With PBEsol on HSE06 geometries, we obtain for an Y–Al defect pair (Y$_{\mathrm{La}}$–Al$_{\mathrm{La}}$) in hexagonal La$_{2}$O$_{3}$ in P$\bar{3}$m1, No. 164 (charge -1, spin 1/2, about Cs symmetry, nucleus: La with 7 O at 2.34 to 2.74 Å, 6.64 Å from the atom with the most spin, mean of 2 alike) an atomic spin population (Voronoi partitioning) of 0.006 electrons.

Calculations on a C–C defect pair (C$_{\mathrm{O}}$–C$_{\mathrm{O}}$) in monoclinic ZrO$_{2}$ in P2$_{1}$/c, No. 14 (charge -1, spin 1/2, on the O site with 4 Zr at a mean 2.21 Å and the O site with 3 Zr at a mean 2.09 Å, about C1 symmetry, nucleus: Zr with 6 O at 2.11 to 2.21 Å and 1 C at 2.41 Å, 2.95 Å from the atom with the most spin) with r2SCAN on HSE06 geometries (remark: this charge is never the stable one) yield an atomic spin population (Voronoi partitioning) of 0.069 electrons.

Calculations on Sn on Hf's site next to interstitial O in monoclinic HfO2 in P21/c (charge +1, spin 1/2, about C1 symmetry, nucleus: Hf with 8 O at 2.09 to 2.27 Å, 2.16 Å from the atom with the most spin) with DD-PBE0 on HSE06 geometries yield an atomic spin population (Voronoi partitioning) of -0.013 electrons.

With PBEsol on HSE06 geometries, we obtain for substitutional Ca on the Sn site (Ca$_{\mathrm{Sn}}$) in rutile SnO$_{2}$ (charge -1, spin 1/2, about Cs symmetry, nucleus: Sn with 6 O at 1.96 to 2.14 Å, 2.14 Å from the atom with the most spin) an atomic spin population (Voronoi partitioning) of -0.005 electrons.

With DD-PBE0 on HSE06 geometries, we obtain for a Ga–Cl defect pair (Ga$_{\mathrm{Al}}$–Cl$_{\mathrm{O}}$) in alpha-Al$_{2}$O$_{3}$ (charge +2, spin 1/2, about C1 symmetry, nucleus: Al with 6 O at 1.81 to 2.02 Å, 1.86 Å from the atom with the most spin) an atomic spin population (Voronoi partitioning) of -0.011 electrons.

Calculations on a Sn–N defect pair (Sn$_{\mathrm{Ga}}$–N$_{\mathrm{As}}$) in GaAs (gallium arsenide) (charge 0, spin 1/2, about C3v symmetry, nucleus: Ga with 4 As at 2.45 to 2.46 Å, 6.47 Å from the atom with the most spin, mean of 3 alike) with DD-PBE0 on HSE06 geometries (remark: a mean over unlike nuclei or directions) yield an atomic spin population (Voronoi partitioning) of 0.020 electrons.

Calculations on Cu on B's site in BN in F-43m (charge -1, spin 1/2, about Cs symmetry, nucleus: Cu with 4 N at 1.81 to 1.82 Å, part of the defect and with the most spin) with r2SCAN on HSE06 geometries yield an atomic spin population (Voronoi partitioning) of 0.517 electrons.

With r2SCAN on HSE06 geometries, we obtain for a pair made of substitutional vanadium on the Si site and substitutional As on the Si site in 4H-SiC in P6$_{3}$mc, No. 186 (4H polytype, charge 0, spin 1, on the hexagonal site of Si and the quasi-cubic site of Si, about Cs symmetry, nucleus: C with 2 Si at 1.86 Å, 1 As at 1.89 Å and 1 V at 2.07 Å, 2.07 Å from the atom with the most spin) an atomic spin population (Voronoi partitioning) of 0.012 electrons.

With DD-PBE0 on HSE06 geometries, we obtain for substitutional Sb on the Hf site (Sb$_{\mathrm{Hf}}$) in HfZrO$_{4}$ (hafnium zirconium oxide) in Pc, No. 7 (polar orthorhombic phase, Hf and Zr in alternate (001) planes, charge 0, spin 1/2, about C1 symmetry, nucleus: Hf with 7 O at 2.06 to 2.26 Å, 3.69 Å from the atom with the most spin) (remark: this charge is never the stable one) an atomic spin population (Voronoi partitioning) of 0.005 electrons.

With DD-PBE0 on HSE06 geometries, we obtain for O on P's site next to Si on Ga's site in zinc-blende GaP in F-43m (charge -1, spin 1/2, about C1 symmetry, nucleus: Ga with 3 P at 2.42 to 2.57 Å and 1 Ga at 2.81 Å, with the most spin) (remark: this charge is never the stable one) an atomic spin population (Voronoi partitioning) of 0.166 electrons.

With DD-PBE0 on HSE06 geometries, we obtain for H in an interstitial position (H$_{\mathrm{i}}$) in Ge (at the measured lattice, charge 0, spin 1/2, about D3d symmetry, nucleus: Ge with 4 Ge at 2.45 Å, 6.95 Å from the atom with the most spin, mean of 6 alike) (remark: this charge is never the stable one; probably depends on the cell's size) an atomic spin population (Voronoi partitioning) of 0.004 electrons.

With PBEsol on HSE06 geometries, we obtain for a vacancy–P defect pair (V$_{\mathrm{Zr}}$–P$_{\mathrm{Si}}$) in zircon (ZrSiO$_{4}$) (charge 0, spin 1/2, about C1 symmetry, nucleus: Si with 4 O at 1.63 Å, 3.46 Å from the atom with the most spin) (remark: this charge is never the stable one) an atomic spin population (Voronoi partitioning) of 0.000 electrons.

Calculations on a Se–S defect pair (Se$_{\mathrm{Si}}$–S$_{\mathrm{Si}}$) in Si (charge +1, spin 1/2, about C3v symmetry, nucleus: Si with 3 Si at 2.33 to 2.35 Å and 1 Se at 2.41 Å, 4.77 Å from the atom with the most spin, mean of 3 alike) with DD-PBE0 on HSE06 geometries (remark: probably depends on the cell's size; sensitive to the k-mesh) yield an atomic spin population (Voronoi partitioning) of 0.045 electrons.

Calculations on substitutional Cr on the Si site (Cr$_{\mathrm{Si}}$) in zinc-blende SiGe (an ordered alloy, charge -1, spin 3/2, about C3v symmetry, nucleus: Si with 4 Ge at 2.40 to 2.41 Å, 3.91 Å from the atom with the most spin, mean of 6 alike) with PBEsol on HSE06 geometries (remark: may be spin-contaminated) yield an atomic spin population (Voronoi partitioning) of -0.003 electrons.

Calculations on a S–C defect pair (S$_{\mathrm{O}}$–C$_{\mathrm{O}}$) in alpha-quartz SiO$_{2}$ (charge +1, spin 1/2, about C1 symmetry, nucleus: Si with 3 O at 1.60 to 1.64 Å and 1 C at 1.86 Å, 1.86 Å from the atom with the most spin) with HSE06 yield an atomic spin population (Voronoi partitioning) of 0.014 electrons, a s-projected spin magnetization within the atom's PAW sphere of -0.004 electrons, a p-orbital spin population in the atom's PAW sphere of -0.003 electrons and a d-projected spin magnetization within the atom's PAW sphere of 0.006 electrons.

Calculations on a Ti–P defect pair (Ti$_{\mathrm{Si}}$–P$_{\mathrm{Si}}$) in beta-Si$_{3}$N$_{4}$ (charge 0, spin 1/2, about C1 symmetry, nucleus: P with 4 N at 1.58 to 1.67 Å, part of the defect, 3.01 Å from the atom with the most spin) with r2SCAN on HSE06 geometries yield an atomic spin population (Voronoi partitioning) of 0.014 electrons.